TiAl3-type HfGa₃ | r2SCAN + SOC (remark: not checked against measurements) | specific Sharvin conductance, (001) plane: 0.462 ×10¹⁵ S/m² | specific Sharvin conductance, (100) plane: 0.522 ×10¹⁵ S/m² | specific Sharvin conductance, (110) plane: 0.476 ×10¹⁵ S/m² | specific Sharvin conductance, (101) plane: 0.521 ×10¹⁵ S/m² | specific Sharvin conductance, (111) plane: 0.480 ×10¹⁵ S/m² | ballistic conductance per area, mean over all planes: 0.495 ×10¹⁵ S/m²
hexagonal YPt₂B (P6₂22, No. 180), r2SCAN structure | r2SCAN + SOC | specific Sharvin conductance, (0001) plane: 0.112 ×10¹⁵ S/m² | specific Sharvin conductance, (101̄0) plane: 0.0847 ×10¹⁵ S/m² | specific Sharvin conductance, (112̄0) plane: 0.0845 ×10¹⁵ S/m² | specific Sharvin conductance, (101̄1) plane: 0.0963 ×10¹⁵ S/m²
hexagonal LuIr₃B₂ (P6/mmm, No. 191), r2SCAN structure | LAK | specific Sharvin conductance, (0001) plane: 0.606 ×10¹⁵ S/m² | specific Sharvin conductance, (101̄0) plane: 0.340 ×10¹⁵ S/m² | specific Sharvin conductance, (112̄0) plane: 0.342 ×10¹⁵ S/m² | specific Sharvin conductance, (101̄1) plane: 0.558 ×10¹⁵ S/m²
orthorhombic Y₃Os (Pnma, No. 62), r2SCAN structure, axes c < a < b | r2SCAN | specific Sharvin conductance, (001) plane: 0.244 ×10¹⁵ S/m² | specific Sharvin conductance, (100) plane: 0.217 ×10¹⁵ S/m² | specific Sharvin conductance, (010) plane: 0.230 ×10¹⁵ S/m² | specific Sharvin conductance, (110) plane: 0.224 ×10¹⁵ S/m² | specific Sharvin conductance, (101) plane: 0.235 ×10¹⁵ S/m² | specific Sharvin conductance, (011) plane: 0.237 ×10¹⁵ S/m²
NbRh3 (Pm-3m) | TASK (remark: not checked against measurements) | specific Sharvin conductance, (001) plane: 0.848 ×10¹⁵ S/m² | specific Sharvin conductance, (110) plane: 0.819 ×10¹⁵ S/m² | specific Sharvin conductance, (111) plane: 0.827 ×10¹⁵ S/m² | ballistic conductance per area, mean over all planes: 0.833 ×10¹⁵ S/m²
orthorhombic CaRhIn (Pnma, No. 62), r2SCAN structure, axes b < a < c | LAK | specific Sharvin conductance, (001) plane: 0.468 ×10¹⁵ S/m² | specific Sharvin conductance, (100) plane: 0.447 ×10¹⁵ S/m² | specific Sharvin conductance, (010) plane: 0.530 ×10¹⁵ S/m² | specific Sharvin conductance, (110) plane: 0.548 ×10¹⁵ S/m² | specific Sharvin conductance, (101) plane: 0.446 ×10¹⁵ S/m² | specific Sharvin conductance, (011) plane: 0.539 ×10¹⁵ S/m²
cubic LiAg₂Al (Fm3̄m, No. 225), r2SCAN structure | HSE06 | specific Sharvin conductance, (001) plane: 0.858 ×10¹⁵ S/m² | specific Sharvin conductance, (110) plane: 0.845 ×10¹⁵ S/m² | specific Sharvin conductance, (111) plane: 0.875 ×10¹⁵ S/m²
C14 Laves phase CsNa2 (P63/mmc), r2SCAN structure | HSE06 | specific Sharvin conductance, (0001) plane: 0.175 ×10¹⁵ S/m² | specific Sharvin conductance, (101̄0) plane: 0.202 ×10¹⁵ S/m² | specific Sharvin conductance, (112̄0) plane: 0.203 ×10¹⁵ S/m² | specific Sharvin conductance, (101̄1) plane: 0.217 ×10¹⁵ S/m²
LaNi2In (Pmma), r2SCAN structure, axes b < a < c | LAK | specific Sharvin conductance, (001) plane: 0.371 ×10¹⁵ S/m² | specific Sharvin conductance, (100) plane: 0.462 ×10¹⁵ S/m² | specific Sharvin conductance, (010) plane: 0.451 ×10¹⁵ S/m² | specific Sharvin conductance, (110) plane: 0.459 ×10¹⁵ S/m² | specific Sharvin conductance, (101) plane: 0.415 ×10¹⁵ S/m² | specific Sharvin conductance, (011) plane: 0.457 ×10¹⁵ S/m²
CaAuAl (Pnma), r2SCAN structure, axes b < a < c | HSE06 | specific Sharvin conductance, (111) plane: 0.389 ×10¹⁵ S/m²
Li2AuGa (F-43m), r2SCAN structure | LAK | specific Sharvin conductance, (001) plane: 0.852 ×10¹⁵ S/m² | specific Sharvin conductance, (110) plane: 0.829 ×10¹⁵ S/m² | specific Sharvin conductance, (111) plane: 0.843 ×10¹⁵ S/m²
CuS2 (Pnnm) | r2SCAN (remark: not checked against measurements) | specific Sharvin conductance, (111) plane: 0.617 ×10¹⁵ S/m² | ballistic conductance per area, mean over all planes: 0.614 ×10¹⁵ S/m²
tetragonal LaRu₄B₄ (P4₂/n, No. 86), r2SCAN structure | r2SCAN + SOC | specific Sharvin conductance, (001) plane: 0.474 ×10¹⁵ S/m² | specific Sharvin conductance, (100) plane: 0.357 ×10¹⁵ S/m² | specific Sharvin conductance, (110) plane: 0.364 ×10¹⁵ S/m² | specific Sharvin conductance, (101) plane: 0.454 ×10¹⁵ S/m² | specific Sharvin conductance, (111) plane: 0.437 ×10¹⁵ S/m²
α-La₃Al₁₁, r2SCAN structure, axes a < b < c | HSE06 | specific Sharvin conductance, (001) plane: 0.288 ×10¹⁵ S/m² | specific Sharvin conductance, (100) plane: 0.275 ×10¹⁵ S/m² | specific Sharvin conductance, (010) plane: 0.292 ×10¹⁵ S/m² | specific Sharvin conductance, (110) plane: 0.281 ×10¹⁵ S/m² | specific Sharvin conductance, (101) plane: 0.277 ×10¹⁵ S/m² | specific Sharvin conductance, (011) plane: 0.297 ×10¹⁵ S/m²
hexagonal LaNiP (P6₃/mmc, No. 194), r2SCAN structure | PBEsol | specific Sharvin conductance, (0001) plane: 0.156 ×10¹⁵ S/m² | specific Sharvin conductance, (101̄0) plane: 0.349 ×10¹⁵ S/m² | specific Sharvin conductance, (112̄0) plane: 0.352 ×10¹⁵ S/m² | specific Sharvin conductance, (101̄1) plane: 0.344 ×10¹⁵ S/m²
YPd2In (Fm-3m), r2SCAN structure | r2SCAN + SOC (remark: the lattice has imaginary phonons at 295 K in one or more functionals) | specific Sharvin conductance, (001) plane: 0.667 ×10¹⁵ S/m² | specific Sharvin conductance, (110) plane: 0.712 ×10¹⁵ S/m² | specific Sharvin conductance, (111) plane: 0.751 ×10¹⁵ S/m²
tetragonal BaRh₂P₂ (I4/mmm, No. 139), r2SCAN structure | PBEsol | specific Sharvin conductance, (001) plane: 0.459 ×10¹⁵ S/m² | specific Sharvin conductance, (100) plane: 0.562 ×10¹⁵ S/m² | specific Sharvin conductance, (110) plane: 0.592 ×10¹⁵ S/m² | specific Sharvin conductance, (101) plane: 0.565 ×10¹⁵ S/m² | specific Sharvin conductance, (111) plane: 0.592 ×10¹⁵ S/m²
cubic La₃Pt₃Bi₄ (I4̄3d, No. 220), r2SCAN structure | LAK (remark: without dispersion, so weakly bound layers or chains may lie too far apart) | specific Sharvin conductance, (001) plane: 0.193 ×10¹⁵ S/m² | specific Sharvin conductance, (110) plane: 0.182 ×10¹⁵ S/m² | specific Sharvin conductance, (111) plane: 0.184 ×10¹⁵ S/m²
YCoSi2 (Cmcm), r2SCAN structure, axes c < a < b | r2SCAN + SOC | specific Sharvin conductance, (111) plane: 0.683 ×10¹⁵ S/m²
fluorite-type PtAl₂, r2SCAN structure | PBEsol | specific Sharvin conductance, (001) plane: 0.926 ×10¹⁵ S/m² | specific Sharvin conductance, (110) plane: 0.896 ×10¹⁵ S/m² | specific Sharvin conductance, (111) plane: 0.928 ×10¹⁵ S/m²
NaCl-type SnAs, r2SCAN structure | LAK | specific Sharvin conductance, (001) plane: 0.678 ×10¹⁵ S/m² | specific Sharvin conductance, (110) plane: 0.781 ×10¹⁵ S/m² | specific Sharvin conductance, (111) plane: 0.828 ×10¹⁵ S/m²
beta-NbPd₃, r2SCAN structure, axes c < a < b | HSE06 | specific Sharvin conductance, (001) plane: 0.253 ×10¹⁵ S/m² | specific Sharvin conductance, (100) plane: 0.568 ×10¹⁵ S/m² | specific Sharvin conductance, (010) plane: 0.194 ×10¹⁵ S/m² | specific Sharvin conductance, (110) plane: 0.529 ×10¹⁵ S/m² | specific Sharvin conductance, (101) plane: 0.423 ×10¹⁵ S/m² | specific Sharvin conductance, (011) plane: 0.253 ×10¹⁵ S/m²
rhombohedral TaBe₃ (R3̄m, No. 166), r2SCAN structure | r2SCAN + SOC | specific Sharvin conductance, (0001) plane: 0.361 ×10¹⁵ S/m² | specific Sharvin conductance, (101̄0) plane: 0.416 ×10¹⁵ S/m² | specific Sharvin conductance, (112̄0) plane: 0.411 ×10¹⁵ S/m² | specific Sharvin conductance, (101̄1) plane: 0.414 ×10¹⁵ S/m²
tetragonal BaMgGe (P4/nmm, No. 129), r2SCAN structure | PBEsol | specific Sharvin conductance, (001) plane: 0.0439 ×10¹⁵ S/m² | specific Sharvin conductance, (100) plane: 0.0724 ×10¹⁵ S/m² | specific Sharvin conductance, (110) plane: 0.0710 ×10¹⁵ S/m² | specific Sharvin conductance, (101) plane: 0.0654 ×10¹⁵ S/m² | specific Sharvin conductance, (111) plane: 0.0682 ×10¹⁵ S/m²